When rhombohedral SiB₆CP₆ (R3m, #160) is calculated with r2SCAN+rVV10, quasi-harmonic to first order, the mean linear thermal expansion at 300 K by r2SCAN is 3.1 10⁻⁶/K, the mean linear thermal expansion from 300 to 1000 K by r2SCAN is 5.0 10⁻⁶/K, the mean Grüneisen parameter at 300 K by r2SCAN is 0.76 and the thermal pressure coefficient at 300 K by r2SCAN is 1.58 MPa/K.

When monoclinic Pd₅Bi (C2/m, #12) is calculated with r2SCAN, the bulk modulus is 155 GPa.

When Gd2Mo3O12 (P-421m) is calculated with r2SCAN (remark: the magnetic order is undecided), the largest atomic moment is 6.86 μB, the magnetisation is 0.00 T and the lead of parallel spins over the best other order is 0.0 meV per magnetic atom.

When trigonal CsY₂Zr₂NbN₆ (P3̄m1, #164) is calculated with r2SCAN+rVV10, the formation energy is -1.64 eV/atom.

We ran HSE06, as a correction to r2SCAN on a (0 1 0)-oriented surface of orthorhombic SrTh(BO₃)₂ (Pmn2₁, #31) (against: GaN) (remark: about 2.1 eV more on a face of like energy) and found that its ionisation energy by HSE06 is 4.23 eV and its electron affinity by HSE06 is -2.37 eV.

When monoclinic Mn₃Al₃O₈ (C2/m, #12) is calculated with HSE06, the calculated least direct gap is 3.01 eV, the density is 4.39 g/cm³ and the energy above competing phases is 12 meV/atom.

We ran r2SCAN on Tl3Sc5O12 (R3) and found that its formation energy is -2.67 eV/atom.

We ran r2SCAN on a (0 2 1)-oriented surface of orthorhombic AgAsO₂F₂ (Cmmm, #65) and found that its surface energy is 0.43 J/m2.

We ran HSE06 on triclinic LiGdHg₇Cd₇Te₈Se₈ (P1, #1) and found that its calculated band gap is 0.84 eV.

We ran r2SCAN on monoclinic LiLa₃Ta₂O₈F₄ (C2/c, #15) and found that its bulk modulus is 109 GPa.

We ran r2SCAN on hexagonal Ta₄CdC₂ (P6₃/mmc, #194) and found that its formation energy is -0.50 eV/atom.

We ran r2SCAN on rhombohedral RbLuO₂ (R3̄m, #166) and found that its density is 7.47 g/cm³, its energy above competing phases is -98 meV/atom and its cohesive energy is 5.64 eV/atom. As measured, it has a density of 7.6 g/cm³.